Calculated properties

Task: estimate the DFT (r2SCAN) result for tetragonal RhRuTa2 [I4/mmm].
Answer: bulk modulus B 261 GPa